Simulation summary

wurtzite beryllium monoxide, F(i), charge state -1, free-carrier scattering neglected, defect concentration 1 × 10²⁰ cm⁻³, directionally averaged / HSE06 (partly with r2SCAN force constants) + T-matrix and Boltzmann transport (remark: the same calculation in r2SCAN missed its lab check on dopants that give free carriers; the defect's scattering is probably a little low) / lattice thermal conductivity (T = 300 K, boundary mean free path Λb = 20 nm): 38.7 W/(m·K) / lattice thermal conductivity (T = 300 K, boundary mean free path Λb = 100 nm): 73.9 W/(m·K) / lattice thermal conductivity (T = 300 K, boundary mean free path Λb = 1000 nm): 114 W/(m·K)
fluorinated monoclinic HfO2 (001) slab, 7.6 bridging F per nm², 1.9 O per nm² replaced by 2 F each, 1.05 nm² supercell / r2SCAN+rVV10 (remark: from a provisional projection; the starting surface has a lower form) / mean F-Hf ICOHP for added F bonded to 2 Hf: -4.41 eV / mean ICOBI per F–Hf bond, added F with 2 Hf neighbors: 0.45
hafnon (hafnium(IV) silicate), V(Si), total spin moment of 2 μB in the 0 charge state and 1 μB in the -1 charge state / DD-r2SCAN (remark: the same atoms are lower as another defect) / (0/-) level relative to the valence band maximum: 3.02 eV / (0/-) level's depth below the conduction band minimum: 5.57 eV
the gas-phase ligand exchange ScCl3 + SiH2Cl2 → ScHCl2 + SiHCl3 / ωB97X-D3(BJ) / d(Sc–H) of the new bond in the first product: 1.79 Å / Mayer bond order (MBO) of the newly formed Sc–H bond in the first product: 0.96 / Hirshfeld partial charge on the Sc atom of the first product: 0.71 e / r_Si–Cl (new bond in product 2): 2.03 Å / Mayer's bond order for the new silicon-chlorine bond in the second-listed product: 1.22 / q(Si) (Hirshfeld, second product): 0.35 e
ZrB2 (zirconium boride) (space group P6/mmm, No. 191), one H atom captured by the Zr monovacancy, H coordinated by 1 B / DFT-r2SCAN / smallest ħω of the three localized H modes in a rigid host lattice: 126 meV / intermediate ħω of the three localized H modes in a rigid host lattice: 136 meV / ħω_max of the three H modes (fixed host): 197 meV
Pca2₁ HfO2 with 6.25% Y on cation sites, compensated by vacancies on 1.56% of O sites, (001) film, εxx = εyy = +1%, single SQS cell (Hf30Y2O63) / DFT (LDA) (remark: not checked against measurements) / average clamped static dielectric constant: 22.0 / ε⊥ (static, normal to the film plane, fixed strain): 22.2 / mean high-frequency relative permittivity: 5.08 / εaa(0) at fixed strain, a being the long axis: 19.6 / ε22^S (static): 24.2 / static dielectric constant along the polar c axis at fixed strain: 22.2
OH-terminated α-quartz SiO2(0001) (geminal silanols, 9.7 OH/nm²), etch step (*O)SiF3 + H2(g) → *OH + SiHF3(g) (H2 breaking the last Si-O back bond; once the site has reacted with 1 HF), cell area 1.44 nm² / r2SCAN+rVV10 (remark: not checked against measurements) / reactant adsorption energy (negative if bound): -0.10 eV / ΔE_rxn with reactants and products at infinite separation: 1.15 eV / reaction energy from separated reactants to adsorbed products: 0.71 eV / energy required to desorb the volatile reaction product: 0.44 eV
OH-terminated amorphous Al2O3 (7.2 OH nm⁻²), reaction [C2F3O2]* + MoO2Cl2 → Cl* + [C2F3O2]MoO2Cl* at a full inhibitor layer of CF3COOH (bound by CF3COOH + OH* → C2O2F3* + H2O; 3.6 per nm²), less one molecule per cell,, surface cell area 1.11 nm² / rev-vdW-DF2//r2SCAN+rVV10 (remark: not checked against measurements; in the adsorbed product the ligand only bridges to the surface; one patch of a glass that a learned potential made; the slab has a lower form) / reaction energy with the products still adsorbed, referenced to the separated reactants: 0.42 eV
4H-polytype SiC, (000-1) surface with bilayer steps, remaining dangling bonds terminated by H, reaction SiH3* → SiH2* + H* (decomposition of an adsorbed fragment; the group's H moves to a surface Si atom that is two bonds from its site) at two neighbouring atoms of a step's edge (Si-SiH3 and bare Si), 2.62 nm² supercell / rev-vdW-DF2//r2SCAN+rVV10 (remark: r2SCAN+rVV10 missed its lab check on barriers) / ΔE‡: 0.46 eV / reverse activation energy: 0.53 eV
SnAgY (space group P6_3mc, No. 186), r²SCAN geometry / r2SCAN + Boltzmann transport with a constant relaxation time (remark: this method missed its lab check on Hall coefficients for a constant mean free path; the mean Hall coefficient's sign depends on the scattering that is assumed; so anisotropic that a polycrystal's value can lie far from the mean) / ordinary Hall coefficient R0 at 295 K in a weak field parallel to a (negative for electron-like carriers): 43.4 ×10⁻¹⁰ m³/C / low-field ordinary Hall coefficient RH at 295 K for B ∥ c: 70.6 ×10⁻¹⁰ m³/C / orientationally averaged weak-field ordinary Hall coefficient at 295 K: 52.5 ×10⁻¹⁰ m³/C
reaction Cu(acac)2* → Cu(acac)* + acac* on Al-terminated θ-CuAl2(001) precovered with 3.8 CH3 per nm², 1.83 nm² cell, acac: acetylacetonate / rev-vdW-DF2 (remark: this method missed its lab check on clean surfaces' barriers; the barrier may be far too high, as the path may not begin at the reactant's lowest pose; the surface itself rearranges; the layer rearranges into a higher form than its reference, and a lower one may exist; the search may have missed a lower arrangement of the layer; an earlier saddle may be higher; the clean surface's value is doubtful; it binds differently on the clean surface) / difference in gas-referenced transition-state energy between the covered and clean surfaces (covered − clean): 0.19 eV
wurtzite-type AlN with lithium substituted on 4.17% and titanium on 8.33% of the cation sites, 0 GPa, one Al42Ti4Li2N48 quasirandom supercell, spatially uniform +P to −P switching through P6_3/mmc / r2SCAN+rVV10 / V‡ per cation site: 19.97 Å^3 / c/a ratio at the transition state: 1.312 / calculated E_gap (at the transition state): 1.73 eV
product complex (PC) for the ligand exchange MoO2Br2(g) + AlI3(g) → MoO2BrI(g) + AlBrI2(g), calculated as a singlet / ωB97X-D3(BJ) / Mo–Br distance (bond broken in the reaction): 2.98 Å / Mo-Br Mayer bond order (bond broken by the reaction): 0.41 / Al–I distance (bond broken in the reaction): 4.29 Å / Al-I Mayer bond order (bond broken by the reaction): 0.00 / Mo–I distance (bond formed in the reaction): 2.55 Å / MBO(Mo–I) for the bond formed during the reaction: 1.33
the gas-phase dissociative ionization e⁻ + MeNHNH2 → NHMe + NH2⁺ + 2 e⁻, parent molecule: methylhydrazine / ωB97M-V//ωB97X-D3(BJ) / minimum energy thermochemically required for the reaction at 0 K: 13.82 eV
gaseous Sb(NMe2)2, name: bis(dimethylamido)antimony / ωB97X-D3(BJ) / Sb–N distance (center to ligand): 2.011 Å / ∠N–Sb–N: 93 deg
clean C54-TiSi2(001), reacted Cl2 (split into 2 × Cl (on Ti)), 0.64 nm⁻² coverage / r2SCAN on r2SCAN+rVV10 geometries (remark: the thin slab distorts; the surface is metastable, as it has a lower form; other products may be lower) / Φ (with adsorbate): 4.40 eV